Relaxed structures from a DFT study of these cases, among others:
- the reaction O(surface) + 2 HF(g) → 2 F(surface) + H2O(g) on initially bare α-quartz SiO2(0001), closed by siloxane bridges, after replacing 0.7 O per nm² by 2 F each
- the reaction O(surface) + F2(g) → 2 F(surface) + 1/2 O2(g) on initially bare α-quartz SiO2(0001), closed by siloxane bridges, after replacing 0.7 O per nm² by 2 F each
- the reaction O(surface) + 2 HF(g) → 2 F(surface) + H2O(g) on initially bare α-quartz SiO2(0001), closed by siloxane bridges, after replacing 1.4 O per nm² by 2 F each
- the reaction O(surface) + F2(g) → 2 F(surface) + 1/2 O2(g) on initially bare α-quartz SiO2(0001), closed by siloxane bridges, after replacing 1.4 O per nm² by 2 F each
- the removal of one surface atom as SiF4(g) on initially bare α-quartz SiO2(0001), closed by siloxane bridges, after replacing 1.4 O per nm² by 2 F each
- the reaction O(surface) + 2 HF(g) → 2 F(surface) + H2O(g) on initially bare α-quartz SiO2(0001), closed by siloxane bridges, after replacing 2.8 O per nm² by 2 F each
- the reaction O(surface) + F2(g) → 2 F(surface) + 1/2 O2(g) on initially bare α-quartz SiO2(0001), closed by siloxane bridges, after replacing 2.8 O per nm² by 2 F each
- the removal of one surface atom as SiF4(g) on initially bare α-quartz SiO2(0001), closed by siloxane bridges, after replacing 2.8 O per nm² by 2 F each

They can include metastable forms and reference structures, such as a clean host or a free molecule. Learned potentials proposed many of the starting structures, and made any amorphous part.

The surface at one coverage (F10H14O72Si35), relaxed in r2SCAN+rVV10 with the first 56 atoms held:
131
Lattice="12.8783 0 0 -6.4392 11.153 0 0 0 27" pbc="T T F"
O 4.898 0.035 2
H 0.004 0.703 2.009
O 0.299 1.628 2
H 8.283 2.296 2.009
O 8.578 3.221 2
H 3.683 3.89 2.009
O 3.978 4.815 2
H -0.916 5.483 2.009
O -0.621 6.408 2
H 7.363 7.076 2.009
O 7.658 8.001 2
H 2.764 8.669 2.009
O 3.058 9.595 2
H -1.836 10.263 2.009
H 6.634 0.006 2.192
H 2.035 1.599 2.192
H 10.314 3.192 2.192
H 5.714 4.786 2.192
H 1.115 6.379 2.192
H -3.484 7.972 2.192
H 4.794 9.565 2.192
O 7.541 0.274 2.441
O 2.942 1.867 2.441
O -1.658 3.46 2.441
O 6.621 5.053 2.441
O 2.022 6.647 2.441
O -2.578 8.24 2.441
O 5.701 9.833 2.441
Si 4.106 0.968 3.098
Si -0.493 2.562 3.098
Si 7.786 4.155 3.098
Si 3.187 5.748 3.098
Si -1.413 7.341 3.098
Si 6.866 8.935 3.098
Si 2.267 10.528 3.098
O 9.677 0.513 3.697
O 5.077 2.107 3.697
O 0.478 3.7 3.697
O 8.757 5.293 3.697
O 4.157 6.887 3.697
O -0.442 8.48 3.697
O -5.042 10.073 3.697
O -0.869 1.538 4.291
O 7.41 3.131 4.291
O 2.81 4.724 4.291
O -1.789 6.317 4.291
O 6.49 7.911 4.291
O 1.891 9.504 4.291
O -2.709 11.097 4.291
Si 10.744 0.739 4.89
Si 6.144 2.333 4.89
Si 1.545 3.926 4.89
Si -3.054 5.519 4.89
Si 5.225 7.113 4.89
Si 0.625 8.706 4.89
Si -3.974 10.299 4.89
O 6.617 0.893 5.421
O 10.277 4.076 5.431
O 5.696 5.677 5.437
O 1.97 2.505 5.52
O 1.158 7.325 5.538
O -3.482 8.873 5.467
O 4.81 10.499 5.554
O 10.02 1.559 6.072
O 5.494 3.151 6.12
O 0.873 4.806 6.074
O 9.148 6.34 6.1
O 4.535 7.953 6.091
O -0.083 9.535 6.082
O -4.619 11.13 6.12
Si 9.994 3.058 6.647
Si -0.121 11.04 6.634
Si 1.719 1.465 6.737
Si 5.494 4.665 6.661
Si 0.82 6.278 6.734
Si -3.801 7.846 6.676
Si 4.496 9.435 6.742
F 4.88 0.129 7.226
O 8.561 3.26 7.345
O -0.666 6.57 7.305
O 7.601 8.079 7.265
O 0.237 1.582 7.406
F 4.097 4.895 7.356
O 3.031 9.735 7.375
O -1.73 3.316 7.732
O 6.646 4.953 7.736
O 7.395 0.169 7.783
O 2.827 1.779 7.861
O -2.735 8.06 7.867
O 1.867 6.461 7.952
O 5.564 9.52 7.957
Si -0.456 2.635 8.418
Si 2.265 10.672 8.445
Si 7.861 4.173 8.469
Si -1.393 7.415 8.481
Si 6.84 8.715 8.541
O 0.619 3.797 8.793
F 9.658 0.679 8.912
O -0.453 8.623 9.018
O 8.907 5.231 9.084
O -5.068 9.763 9.301
Si 3.347 1.727 9.385
O 4.724 2.565 9.501
Si 2.374 6.471 9.485
O 3.876 7.049 9.517
O 6.423 7.505 9.533
O 7.229 3.264 9.649
O -1.719 6.405 9.705
O 1.795 9.853 9.742
O 3.474 0.182 9.849
O -0.915 2.018 9.855
Si 1.396 3.773 10.232
O 2.391 5.027 10.212
Si 0.668 8.786 10.177
Si 5.77 3.487 10.319
O 5.453 5.07 10.287
Si -2.895 5.461 10.269
Si 5.254 6.669 10.268
O 2.255 2.416 10.364
O 1.386 7.367 10.399
Si -3.926 10.151 10.365
F -3.023 8.901 10.662
O -2.315 4.067 10.819
Si -1.147 3.004 11.137
O 0.262 3.783 11.394
F 9.241 6.171 11.455
F 0.002 9.26 11.509
F -4.619 10.575 11.705
F 5.803 3.005 11.809
F 5.192 7.143 11.764
F 11.328 2.157 12.382

The surface at one coverage (F14H14O70Si35), relaxed in r2SCAN+rVV10 with the first 56 atoms held:
133
Lattice="12.8783 0 0 -6.4392 11.153 0 0 0 27" pbc="T T F"
O 4.898 0.035 2
H 0.004 0.703 2.009
O 0.299 1.628 2
H 8.283 2.296 2.009
O 8.578 3.221 2
H 3.683 3.89 2.009
O 3.978 4.815 2
H -0.916 5.483 2.009
O -0.621 6.408 2
H 7.363 7.076 2.009
O 7.658 8.001 2
H 2.764 8.669 2.009
O 3.058 9.595 2
H -1.836 10.263 2.009
H 6.634 0.006 2.192
H 2.035 1.599 2.192
H 10.314 3.192 2.192
H 5.714 4.786 2.192
H 1.115 6.379 2.192
H -3.484 7.972 2.192
H 4.794 9.565 2.192
O 7.541 0.274 2.441
O 2.942 1.867 2.441
O -1.658 3.46 2.441
O 6.621 5.053 2.441
O 2.022 6.647 2.441
O -2.578 8.24 2.441
O 5.701 9.833 2.441
Si 4.106 0.968 3.098
Si -0.493 2.562 3.098
Si 7.786 4.155 3.098
Si 3.187 5.748 3.098
Si -1.413 7.341 3.098
Si 6.866 8.935 3.098
Si 2.267 10.528 3.098
O 9.677 0.513 3.697
O 5.077 2.107 3.697
O 0.478 3.7 3.697
O 8.757 5.293 3.697
O 4.157 6.887 3.697
O -0.442 8.48 3.697
O -5.042 10.073 3.697
O -0.869 1.538 4.291
O 7.41 3.131 4.291
O 2.81 4.724 4.291
O -1.789 6.317 4.291
O 6.49 7.911 4.291
O 1.891 9.504 4.291
O -2.709 11.097 4.291
Si 10.744 0.739 4.89
Si 6.144 2.333 4.89
Si 1.545 3.926 4.89
Si -3.054 5.519 4.89
Si 5.225 7.113 4.89
Si 0.625 8.706 4.89
Si -3.974 10.299 4.89
O 6.641 0.921 5.489
O 2.042 2.514 5.489
O 10.321 4.107 5.489
O 5.721 5.701 5.489
O 1.122 7.294 5.489
O -3.478 8.887 5.489
O 4.801 10.48 5.489
O 10.046 1.575 6.086
O 5.446 3.168 6.086
O 0.847 4.762 6.086
O 9.126 6.355 6.086
O 4.526 7.948 6.086
O -0.073 9.541 6.086
O -4.672 11.135 6.086
Si 1.714 1.478 6.685
Si 9.993 3.071 6.685
Si 5.394 4.664 6.685
Si 0.795 6.258 6.686
Si -3.805 7.851 6.686
Si 4.474 9.444 6.685
Si -0.125 11.037 6.686
O 4.848 0.151 7.299
O 0.248 1.744 7.299
O 8.527 3.338 7.299
O 3.927 4.931 7.299
O -0.672 6.524 7.299
O 7.607 8.117 7.299
O 3.008 9.711 7.299
O 7.402 0.077 7.866
O 2.802 1.67 7.865
O -1.797 3.264 7.865
O 6.481 4.857 7.865
O 1.882 6.45 7.866
O -2.717 8.043 7.865
O 5.562 9.637 7.865
Si 4.111 0.966 8.487
Si -0.489 2.559 8.487
Si 7.79 4.152 8.487
Si 3.191 5.746 8.487
Si -1.408 7.339 8.487
Si 6.871 8.932 8.487
Si 2.271 10.526 8.487
O 9.685 0.506 9.095
O 5.086 2.099 9.095
O 0.487 3.692 9.095
O 8.766 5.285 9.095
O 4.166 6.878 9.095
O -0.433 8.472 9.095
O -5.032 10.065 9.095
O -0.868 1.546 9.683
O 7.411 3.139 9.683
O 2.812 4.733 9.683
O -1.788 6.326 9.683
O 6.491 7.92 9.683
O 1.892 9.513 9.683
O -2.708 11.106 9.684
Si 10.809 0.648 10.241
Si 6.21 2.241 10.24
Si 1.61 3.835 10.24
Si -2.989 5.428 10.24
Si 5.29 7.021 10.24
Si 0.691 8.614 10.24
Si -3.909 10.208 10.24
F 6.778 0.828 10.631
F 2.179 2.421 10.631
F 10.457 4.014 10.631
F 5.858 5.607 10.631
F 1.259 7.2 10.631
F -3.341 8.794 10.631
F 4.938 10.387 10.631
F 10.185 1.272 11.529
F 5.585 2.866 11.528
F 0.986 4.459 11.528
F 9.264 6.052 11.528
F 4.665 7.645 11.528
F 0.066 9.238 11.528
F -4.534 10.832 11.528

The surface at one coverage (F20H14O67Si35), relaxed in r2SCAN+rVV10 with the first 56 atoms held:
136
Lattice="12.8783 0 0 -6.4392 11.153 0 0 0 27" pbc="T T F"
O 4.898 0.035 2
H 0.004 0.703 2.009
O 0.299 1.628 2
H 8.283 2.296 2.009
O 8.578 3.221 2
H 3.683 3.89 2.009
O 3.978 4.815 2
H -0.916 5.483 2.009
O -0.621 6.408 2
H 7.363 7.076 2.009
O 7.658 8.001 2
H 2.764 8.669 2.009
O 3.058 9.595 2
H -1.836 10.263 2.009
H 6.634 0.006 2.192
H 2.035 1.599 2.192
H 10.314 3.192 2.192
H 5.714 4.786 2.192
H 1.115 6.379 2.192
H -3.484 7.972 2.192
H 4.794 9.565 2.192
O 7.541 0.274 2.441
O 2.942 1.867 2.441
O -1.658 3.46 2.441
O 6.621 5.053 2.441
O 2.022 6.647 2.441
O -2.578 8.24 2.441
O 5.701 9.833 2.441
Si 4.106 0.968 3.098
Si -0.493 2.562 3.098
Si 7.786 4.155 3.098
Si 3.187 5.748 3.098
Si -1.413 7.341 3.098
Si 6.866 8.935 3.098
Si 2.267 10.528 3.098
O 9.677 0.513 3.697
O 5.077 2.107 3.697
O 0.478 3.7 3.697
O 8.757 5.293 3.697
O 4.157 6.887 3.697
O -0.442 8.48 3.697
O -5.042 10.073 3.697
O -0.869 1.538 4.291
O 7.41 3.131 4.291
O 2.81 4.724 4.291
O -1.789 6.317 4.291
O 6.49 7.911 4.291
O 1.891 9.504 4.291
O -2.709 11.097 4.291
Si 10.744 0.739 4.89
Si 6.144 2.333 4.89
Si 1.545 3.926 4.89
Si -3.054 5.519 4.89
Si 5.225 7.113 4.89
Si 0.625 8.706 4.89
Si -3.974 10.299 4.89
O 6.644 0.926 5.496
O 2.038 2.516 5.5
O 10.314 4.107 5.495
O 5.72 5.704 5.501
O 1.116 7.295 5.494
O -3.467 8.898 5.508
O 4.802 10.475 5.471
O 10.052 1.575 6.091
O 5.423 3.17 6.067
O 0.857 4.768 6.091
O 9.126 6.365 6.077
O 4.52 7.948 6.082
O -0.074 9.546 6.082
O -4.689 11.134 6.076
Si 1.697 1.471 6.687
Si 9.999 3.071 6.696
Si 5.373 4.656 6.684
Si 0.804 6.262 6.698
Si -3.786 7.851 6.701
Si 4.465 9.447 6.67
Si -0.123 11.038 6.69
O 4.845 0.149 7.301
O 0.23 1.738 7.298
O 8.528 3.325 7.314
O 3.908 4.93 7.297
O -0.658 6.512 7.33
O 7.62 8.118 7.31
O 3 9.723 7.28
O 5.555 9.651 7.846
O 7.398 0.082 7.873
O 2.769 1.637 7.886
O -1.793 3.275 7.873
O 6.446 4.82 7.878
O 1.904 6.482 7.867
O -2.705 8.028 7.887
Si 4.142 1.03 8.453
Si -0.478 2.578 8.487
Si 7.809 4.205 8.458
Si 3.214 5.777 8.488
Si -1.382 7.356 8.507
Si 6.874 8.966 8.457
Si 2.286 10.552 8.472
F 5.087 2.248 8.804
F 8.742 5.43 8.813
F -5.045 10.117 8.948
O -0.391 8.519 9.048
O 9.716 0.534 9.05
O 0.528 3.699 9.069
O 4.23 6.893 9.068
O -0.86 1.591 9.706
O 2.821 4.794 9.705
O -1.707 6.383 9.738
O 6.51 8.033 9.712
O 1.934 9.548 9.686
O 3.943 0.164 9.776
O 7.598 3.347 9.784
Si 10.806 0.688 10.227
Si 1.625 3.873 10.236
Si 5.324 7.091 10.239
Si 0.71 8.664 10.216
F 1.251 7.252 10.648
F 4.924 10.433 10.648
F 2.219 2.482 10.664
F 5.94 5.707 10.657
F 7.132 1.058 10.853
F -2.297 4.174 10.898
F -2.812 9.066 10.976
Si 7.037 2.61 11.082
Si -2.297 5.735 11.068
Si -2.958 10.624 11.136
F 5.545 2.96 11.387
F 9.123 6.203 11.382
F 10.132 1.329 11.484
F 0.944 4.499 11.497
F 4.641 7.7 11.504
F 0.06 9.326 11.475
F -4.445 10.929 11.501
F 7.893 3.006 12.324
F -1.398 6.117 12.286
F -2.057 11.111 12.312
